Computed values

compound & case & method & remark & result \\
\hline
Ta$_{2}$O$_{5}$ etching by aqueous HF$_{2}$⁻ plus NH$_{4}$⁺ (cluster TaO(OH)$_{2}$-OTaO(OH)$_{2}$, Ta-O bond broken) & explicit solvation by 3 extra waters, 1 molar etchant in preassociated form, bond from metal to entering group formed first & PBE0-D3(BJ)/SMD//B3LYP-D4 & this method missed its lab check; includes the metal's uptake of water; the metal may hold too few waters; forms with a further bridge, which can be much lower, were left out & Gibbs energy change ΔG for forming the prereaction complex from the separated reactants at 25 °C -55.8 kJ/mol; relative free energy ΔG of IM1 at 25 °C (bond still intact, new ligand other than water at the metal centre, separated reactants taken as zero) -105.2 kJ/mol; relative free energy of TS3 (2 H transfers, 25 °C, isolated reactants = 0) -80.8 kJ/mol; free energy of the product complex with respect to the isolated reactants at 25 °C -100.8 kJ/mol \\
oxidation of edge-site SiH-H at its Si-H bond on a Si₁₀ cage cluster capped with H (a model of the silicon (100) surface) by H$_{2}$O$_{2}$ in the presence of HF in water & microsolvated by 3 additional waters, 1 M etchant with its components preassociated, oxidation in a single step & ωB97M-V/SMD//B3LYP-D4 & this method missed its lab check & Gibbs energy change ΔG for forming the prereaction complex from the separated reactants at 25 °C 25.7 kJ/mol; free energy barrier from the separated reactants at 25 °C for forming Si–O and H–O bonds and breaking Si–H and O–O bonds with transfer of 4 H 138.1 kJ/mol; free energy of the product complex with respect to the isolated reactants at 25 °C -392.3 kJ/mol \\
combined attack of H$_{3}$PO$_{4}$ and H$_{3}$O⁺ on a Si(OSiH$_{3}$)(OH)F-OSiH$_{3}$ cluster representing SiO$_{2}$ with Si–O bond rupture in aqueous medium & 3 more waters included explicitly, 1 mol dm⁻³ etchant with its components already associated, proceeds associatively & r²SCAN-D4/SMD//B3LYP-D4 & this method missed its lab check & Gibbs energy change ΔG for forming the prereaction complex from the separated reactants at 25 °C 33.4 kJ/mol; first transition-state free energy referenced to the reactants at infinite separation (silicon–oxygen bond formation, 25 °C) 50.8 kJ/mol; free energy of intermediate 1 (adduct) at 25 °C with respect to the separated reactants 43.3 kJ/mol; relative Gibbs energy of TS2 (hydrogen transfer, 25 °C, separated reactants as zero) 62.8 kJ/mol; relative Gibbs energy of the adduct INT2 (25 °C, separated reactants as zero) 66.6 kJ/mol; free energy of the product complex with respect to the isolated reactants at 25 °C 36.9 kJ/mol \\
the aqueous cleavage of the Si-N bond of SiF3-N(SiH3)2 (a cluster model of silicon nitride) by HF & 1 further explicit water, etchant at 1 mol/L, associative path & r²SCAN-D4/SMD//B3LYP-D4 & this method missed its lab check & Gibbs energy change ΔG for forming the prereaction complex from the separated reactants at 25 °C 24.6 kJ/mol; Gibbs free energy of the first transition state (Si-F bond formation and H transfer) relative to the separated reactants at 25 °C 30.4 kJ/mol; free energy of intermediate 1 (adduct) at 25 °C with respect to the separated reactants 26.3 kJ/mol; relative Gibbs energy of TS2 (hydrogen transfer, 25 °C, separated reactants as zero) 56.2 kJ/mol; relative Gibbs energy of the adduct INT2 (25 °C, separated reactants as zero) -6.8 kJ/mol; free energy of the Si–O bond-forming transition state TS3 relative to the isolated reactants at 25 °C 7.4 kJ/mol \\
aqueous cleavage of the Si-O bond of Si(OH)3-OB(OH)3⁻ (a cluster model of borosilicate glass) by two HF & 3 more waters included explicitly, 1 mol dm⁻³ etchant with its components already associated, proceeds associatively & PBE0-D3(BJ)/SMD//B3LYP-D4 & this method missed its lab check & Gibbs energy change ΔG for forming the prereaction complex from the separated reactants at 25 °C -16.5 kJ/mol; first transition-state free energy referenced to the reactants at infinite separation (silicon–fluorine bond formation, 25 °C) 32.8 kJ/mol; free energy of intermediate 1 (adduct) at 25 °C with respect to the separated reactants 26.5 kJ/mol; relative Gibbs energy of TS2 (hydrogen transfer, 25 °C, separated reactants as zero) 51.7 kJ/mol; relative Gibbs energy of the adduct INT2 (25 °C, separated reactants as zero) 3.0 kJ/mol; G(TS3, Si-O breaking) − ΣG(isolated reactants) at 25 °C 12.8 kJ/mol \\
H$_{3}$PO$_{4}$-mediated Si–N bond cleavage in the Si(NH$_{2}$)$_{2}$F-NHSiH$_{3}$ cluster model of SiN_x in water & 6 additional explicit water molecules, 1 M etchant, associative mechanism & ωB97M-V/SMD//B3LYP-D4 & this method missed its lab check & Gibbs energy change ΔG for forming the prereaction complex from the separated reactants at 25 °C 13.1 kJ/mol; first transition-state free energy referenced to the reactants at infinite separation (silicon–oxygen bond formation, 25 °C) 13.7 kJ/mol; free energy of intermediate 1 (adduct) at 25 °C with respect to the separated reactants -34.0 kJ/mol; relative Gibbs energy of TS2 (hydrogen transfer, 25 °C, separated reactants as zero) -23.5 kJ/mol; relative Gibbs energy of the adduct INT2 (25 °C, separated reactants as zero) -59.1 kJ/mol; free energy of the Si–O bond-forming transition state TS3 relative to the isolated reactants at 25 °C -27.4 kJ/mol \\
Si-C bond cleavage of the Si(OH)$_{3}$-C$_{2}$H$_{5}$ cluster by the HF$_{2}$⁻ anion in aqueous solution (pristine or plasma-exposed low-k film model) & 3 additional explicit water molecules, 1 M etchant, associative mechanism & PBE0-D3(BJ)/SMD//B3LYP-D4 & this method missed its lab check & Gibbs energy change ΔG for forming the prereaction complex from the separated reactants at 25 °C 6.0 kJ/mol; first transition-state free energy referenced to the reactants at infinite separation (silicon–fluorine bond formation, 25 °C) 69.7 kJ/mol; Gibbs energy of the addition intermediate at 25 °C measured from the isolated reactants 54.0 kJ/mol; Gibbs free energy change ΔG on going from the separated reactants to the second TS (Si–C scission and hydrogen transfer) at 25 °C 161.1 kJ/mol; free energy of the product complex with respect to the isolated reactants at 25 °C -90.2 kJ/mol \\
the aqueous cleavage of the Ti-O bond of Ti(OH)3-OTi(OH)3 (a cluster model of TiO2) by OH⁻ & no further explicit waters, etchant at 1 mol/L, hydrolysis & r²SCAN-D4/SMD//B3LYP-D4 & this method missed its lab check; includes the metal's uptake of water; the metal may hold too few waters; with so few waters the separated reactants lie too high, so the etchant seems too reactive; forms with a further bridge, which can be much lower, were left out & Gibbs energy change ΔG for forming the prereaction complex from the separated reactants at 25 °C -97.9 kJ/mol; transition-state Gibbs energy with respect to the separated reactants (Ti–O scission, 25 °C) -62.4 kJ/mol; free energy of the product complex with respect to the isolated reactants at 25 °C -74.7 kJ/mol \\
Ti–O bond cleavage in the titanium silicate cluster model Ti(OSiH$_{3}$)$_{2}$(OH)–OSiH$_{3}$ by aqueous H$_{2}$O$_{2}$ with the reagent's O–O bond left intact & microsolvated by 3 extra waters, 1 mol/L etchant, metal binds the entering ligand first & PBE0-D3(BJ)/SMD//B3LYP-D4 & this method missed its lab check; includes the metal's uptake of water; the metal may hold too few waters; forms with a further bridge, which can be much lower, were left out & Gibbs energy change ΔG for forming the prereaction complex from the separated reactants at 25 °C 24.4 kJ/mol; first transition-state free energy referenced to the reactants at infinite separation (titanium–oxygen bond formation, 25 °C) 37.9 kJ/mol; relative free energy ΔG of IM1 at 25 °C (bond still intact, new ligand other than water at the metal centre, separated reactants taken as zero) 27.6 kJ/mol; relative Gibbs energy of TS2 (3 H transfers, 25 °C, separated reactants = 0) 43.9 kJ/mol; Gibbs free energy of the second intermediate (bond intact, new non-water ligand on the metal) relative to the separated reactants at 25 °C 3.8 kJ/mol; relative free energy of TS3 (2 H transfers, 25 °C, isolated reactants = 0) 7.2 kJ/mol \\
solution-phase Si-Si bond oxidation of Si(SiH$_{3}$)$_{2}$F-SiH$_{3}$ (Si cluster model, oxidizer: H$_{2}$SO$_{5}$, solvent: water) & stepwise oxidation by 1 molar preassociated etchant with 3 added explicit waters & ωB97M-V/SMD//B3LYP-D4 & this method missed its lab check & Gibbs energy change ΔG for forming the prereaction complex from the separated reactants at 25 °C 24.2 kJ/mol; Gibbs energy of the addition intermediate at 25 °C measured from the isolated reactants 83.6 kJ/mol; free energy of the second transition state (Si–O bond forming, Si–Si and O–O bonds breaking, hydrogen transfer) with respect to the isolated reactants at 25 °C 103.1 kJ/mol; free energy of the product complex with respect to the isolated reactants at 25 °C -501.0 kJ/mol \\
the aqueous cleavage of the Ti-O bond of TiF3-OSi(OH)3 (a cluster model of a silicate of Ti) by H2O2 (keeping its O-O bond) & 3 further explicit waters, etchant at 1 mol/L, a path on which the metal first binds the new group & LC-ωPBE-D3(BJ)/SMD//B3LYP-D4 & this method missed its lab check; includes the metal's uptake of water; the metal may hold too few waters; forms with a further bridge, which can be much lower, were left out & Gibbs energy change ΔG for forming the prereaction complex from the separated reactants at 25 °C -25.8 kJ/mol; first transition-state free energy referenced to the reactants at infinite separation (titanium–oxygen bond formation, 25 °C) 2.3 kJ/mol; relative free energy ΔG of IM1 at 25 °C (bond still intact, new ligand other than water at the metal centre, separated reactants taken as zero) -20.4 kJ/mol; Gibbs free energy of the second intermediate (bond intact, new non-water ligand on the metal) relative to the separated reactants at 25 °C 3.9 kJ/mol; Gibbs energy ΔG at 25 °C of the third intermediate referenced to the separated reactants (uncleaved bond, new ligand other than water at the metal centre) -18.2 kJ/mol; ΔG(I4) relative to reactants at infinite separation, bond intact, new group other than water on the metal, 25 °C -5.7 kJ/mol \\
the aqueous cleavage of the Si-H bond of Si(OH)3-H by F⁻ with NH4⁺ & 3 further explicit waters, etchant at 1 mol/L, its parts already together, associative path & LC-ωPBE-D3(BJ)/SMD//B3LYP-D4 & this method missed its lab check & Gibbs energy change ΔG for forming the prereaction complex from the separated reactants at 25 °C 15.1 kJ/mol; first transition-state free energy referenced to the reactants at infinite separation (silicon–fluorine bond formation, 25 °C) 39.7 kJ/mol; Gibbs energy of the addition intermediate at 25 °C measured from the isolated reactants 32.9 kJ/mol; ΔG$_{TS2}$ (Si-H breaking + H transfer, T = 25 °C, relative to the free reactants) 82.7 kJ/mol; free energy of the product complex with respect to the isolated reactants at 25 °C -59.6 kJ/mol \\
aqueous cleavage of the Ti-N bond of Ti(NH$_{2}$)$_{3}$-NHTi(NH$_{2}$)$_{3}$ (a cluster model of a nitrogen-rich nitride of Ti) by H$_{3}$PO$_{4}$ & microsolvated by 3 extra waters, 1 mol/L etchant, metal binds the entering ligand first & ωB97M-V/C-PCM//B3LYP-D4 & this method missed its lab check; includes the metal's uptake of water; the metal may hold too few waters; forms with a further bridge, which can be much lower, were left out & Gibbs energy change ΔG for forming the prereaction complex from the separated reactants at 25 °C -414.5 kJ/mol; first transition-state free energy referenced to the reactants at infinite separation (titanium–oxygen bond formation, 25 °C) -413.3 kJ/mol; ΔG(INT) relative to isolated reactants (bond unbroken, new metal-bound group other than H₂O, T = 25 °C) -485.5 kJ/mol; relative free energy of the second TS (reference: separated reactants), Ti–O bond forming as the Ti–N bond breaks, 25 °C -437.5 kJ/mol \\
aqueous cleavage of the B-O bond of [BF3-OSiH3]⁻ (a cluster model of borosilicate glass) by water (helped by H3PO4) & direct reaction in 1 M etchant without forming an adduct, 3 extra explicit solvent waters & LC-ωPBE-D3(BJ)/SMD//B3LYP-D4 & this method missed its lab check & Gibbs energy change ΔG for forming the prereaction complex from the separated reactants at 25 °C 13.5 kJ/mol; relative free energy of the transition state with respect to the separated reactants, one B-O bond forms, another B-O bond breaks and H transfers, 25 °C 138.1 kJ/mol; free energy of the product complex with respect to the isolated reactants at 25 °C 22.5 kJ/mol \\
aqueous reaction Si(OH)$_{3}$-OH + H$_{3}$O⁺ (acid hydrolysis of the Si-O bond) & no additional explicit H2O molecules, 1 mol/L etchant, associative route & ωB97M-V/C-PCM//B3LYP-D4 & this method missed its lab check; with so few waters the separated reactants lie too high, so the etchant seems too reactive & Gibbs energy change ΔG for forming the prereaction complex from the separated reactants at 25 °C -12.8 kJ/mol; first transition-state free energy referenced to the reactants at infinite separation (silicon–oxygen bond formation, 25 °C) 26.3 kJ/mol; Gibbs energy of the addition intermediate at 25 °C measured from the isolated reactants 8.4 kJ/mol; Gibbs free energy of TS2 (Si–O bond cleavage) relative to the separated reactants at 25 °C 25.9 kJ/mol; free energy of the product complex with respect to the isolated reactants at 25 °C -12.2 kJ/mol \\
aqueous MoO$_{2}$(OH)-OMoO$_{2}$OH + HBr reaction (Mo–O cleavage, MoO$_{3}$ cluster model) & explicit solvation by 3 extra waters, 1 molar etchant in preassociated form, bond from metal to entering group formed first & PBE0-D3(BJ)/SMD//B3LYP-D4 & this method missed its lab check; includes the metal's uptake of water; the metal may hold too few waters; forms with a further bridge, which can be much lower, were left out & Gibbs energy change ΔG for forming the prereaction complex from the separated reactants at 25 °C 3.7 kJ/mol; ΔG(INT) relative to isolated reactants (bond unbroken, new metal-bound group other than H₂O, T = 25 °C) 1.4 kJ/mol; free energy of the product complex with respect to the isolated reactants at 25 °C 29.2 kJ/mol \\
aqueous cleavage of the Si-O bond of SiF-O at a bridgehead of the cage Si(OSiH2O)3SiH (a cluster model of SiO2) by HF2⁻ & 3 additional explicit water molecules, 1 M etchant, associative mechanism & LC-ωPBE-D3(BJ)/SMD//B3LYP-D4 & this method missed its lab check & Gibbs energy change ΔG for forming the prereaction complex from the separated reactants at 25 °C 29.5 kJ/mol; first transition-state free energy referenced to the reactants at infinite separation (silicon–fluorine bond formation, 25 °C) 51.7 kJ/mol; Gibbs energy of the addition intermediate at 25 °C measured from the isolated reactants 20.6 kJ/mol; G$_{rel}$ of transition state 2 (H transfer and Si–O bond rupture, 25 °C, zero at the isolated reactants) 43.7 kJ/mol; free energy of the product complex with respect to the isolated reactants at 25 °C -6.1 kJ/mol \\
aqueous Si-Ge scission with F⁻ as the etching species (Si(GeH$_{3}$)(OH)$_{2}$-GeH$_{3}$ cluster for SiGe) & 6 additional explicit water molecules, 1 M etchant, associative mechanism & ωB97M-V/C-PCM//B3LYP-D4 & this method missed its lab check & Gibbs energy change ΔG for forming the prereaction complex from the separated reactants at 25 °C 2.1 kJ/mol; first transition-state free energy referenced to the reactants at infinite separation (silicon–fluorine bond formation, 25 °C) 24.5 kJ/mol; free energy of intermediate 1 (adduct) at 25 °C with respect to the separated reactants 3.6 kJ/mol; Gibbs free energy of TS2 (Si–Ge bond cleavage) relative to the separated reactants at 25 °C 15.0 kJ/mol; G(INT2) − G(separated reactants) at 25 °C (bond broken, new group on the center) -7.1 kJ/mol; relative Gibbs energy of the third transition state (hydrogen transfer, 25 °C, separated reactants = 0) -2.6 kJ/mol \\
cleavage of the Y–O bond by aqueous OH⁻ in the YCl$_{2}$(H$_{2}$O)-OY(OH)$_{2}$(H$_{2}$O) cluster model of Y$_{2}$O$_{3}$ & extra explicit H2O: 3, etchant: 1 mol/L, reaction type: hydrolysis & r²SCAN-D4/SMD//B3LYP-D4 & this method missed its lab check; includes the metal's uptake of water; the metal may hold too few waters; forms with a further bridge, which can be much lower, were left out & Gibbs energy change ΔG for forming the prereaction complex from the separated reactants at 25 °C -113.1 kJ/mol; transition-state Gibbs energy with respect to the separated reactants (Y–O scission, 25 °C) -66.3 kJ/mol; free energy of the product complex with respect to the isolated reactants at 25 °C -88.9 kJ/mol \\
aqueous H$_{2}$O$_{2}$/F⁻ oxidation of the Si-Ge bond in a SiH$_{3}$-GeH$_{3}$ cluster representing SiGe & stepwise oxidation by 1 molar preassociated etchant with 3 added explicit waters & ωB97M-V/C-PCM//B3LYP-D4 & this method missed its lab check & Gibbs energy change ΔG for forming the prereaction complex from the separated reactants at 25 °C 32.7 kJ/mol; ΔG‡(TS1) relative to separated reactants (Si–O formation + 2 H transfers, 25 °C) 72.8 kJ/mol; Gibbs energy of the addition intermediate at 25 °C measured from the isolated reactants 62.2 kJ/mol; relative free energy ΔG of transition state 2 (H transfer accompanying Ge–O formation and rupture of Si–Ge and O–O) at 25 °C with the separated reactants taken as zero 95.1 kJ/mol; free energy of the product complex with respect to the isolated reactants at 25 °C -389.9 kJ/mol \\
Si-Si scission by OH⁻(aq) (Si model cluster: SiH(SiH$_{3}$)$_{2}$-SiH$_{3}$) & 4 additional explicit water molecules, 1 M etchant, associative mechanism & DLPNO-CCSD(T)/CBS//B3LYP-D4 plus ωB97M-V/SMD solvation & this method missed its lab check & Gibbs energy change ΔG for forming the prereaction complex from the separated reactants at 25 °C 31.9 kJ/mol; first transition-state free energy referenced to the reactants at infinite separation (silicon–oxygen bond formation, 25 °C) 55.3 kJ/mol; free energy of intermediate 1 (adduct) at 25 °C with respect to the separated reactants 46.2 kJ/mol; Gibbs energy change from the separated reactants to transition state 2 (Si–Si bond scission) at 25 °C 66.2 kJ/mol; G(INT2) − G(separated reactants) at 25 °C (bond broken, new group on the center) 54.7 kJ/mol; relative Gibbs energy of the third transition state (hydrogen transfer, 25 °C, separated reactants = 0) 54.9 kJ/mol \\
combined attack of HF and H$_{3}$O⁺ on a ScCl$_{2}$(H$_{2}$O)-OSc(OH)$_{2}$(H$_{2}$O) cluster representing Sc$_{2}$O$_{3}$ with Sc–O bond rupture in aqueous medium & explicit solvation by 3 extra waters, 1 molar etchant in preassociated form, bond from metal to entering group formed first & LC-ωPBE-D3(BJ)/SMD//B3LYP-D4 & this method missed its lab check; includes the metal's uptake of water; the metal may hold too few waters; forms with a further bridge, which can be much lower, were left out & Gibbs energy change ΔG for forming the prereaction complex from the separated reactants at 25 °C -171.6 kJ/mol; first transition-state free energy referenced to the reactants at infinite separation (scandium–fluorine bond formation, 25 °C) -138.2 kJ/mol; ΔG(INT) relative to isolated reactants (bond unbroken, new metal-bound group other than H₂O, T = 25 °C) -190.8 kJ/mol; Gibbs free energy of TS2 (Sc–O bond cleavage) relative to the separated reactants at 25 °C -146.0 kJ/mol; free energy of the product complex with respect to the isolated reactants at 25 °C -182.8 kJ/mol \\
Si-C bond scission of SiF$_{3}$-CH$_{2}$NH$_{2}$ by water in aqueous solution (cluster model of an as-made or plasma-exposed low-k film) & microsolvated by 3 additional waters, in pure water, associative channel & r²SCAN-D4/SMD//B3LYP-D4 & this method missed its lab check & Gibbs energy change ΔG for forming the prereaction complex from the separated reactants at 25 °C 14.1 kJ/mol; Gibbs free energy of the first transition state (Si-O bond formation and H transfer) relative to the separated reactants at 25 °C 22.5 kJ/mol; free energy of intermediate 1 (adduct) at 25 °C with respect to the separated reactants -61.9 kJ/mol; ΔG of TS2 vs. separated reactants (Si–O formation, 25 °C) -24.8 kJ/mol; relative Gibbs energy of the adduct INT2 (25 °C, separated reactants as zero) -27.0 kJ/mol; third-transition-state Gibbs energy measured from the separated reactants, for breaking of the Si-C bond and transfer of H, 25 °C 62.1 kJ/mol \\
Si-N bond-breaking step for H-rich SiN_x:H or polysilazane (cluster model SiH$_{3}$-NHSiH$_{3}$) reacting with H$_{3}$PO$_{4}$ in water & 3 additional explicit water molecules, 1 M etchant, associative mechanism & LC-ωPBE-D3(BJ)/SMD//B3LYP-D4 & this method missed its lab check & Gibbs energy change ΔG for forming the prereaction complex from the separated reactants at 25 °C 30.2 kJ/mol; Gibbs energy of the addition intermediate at 25 °C measured from the isolated reactants -1.1 kJ/mol; Gibbs free energy of TS2 (Si–N bond cleavage) relative to the separated reactants at 25 °C 11.6 kJ/mol; free energy of the product complex with respect to the isolated reactants at 25 °C -28.5 kJ/mol \\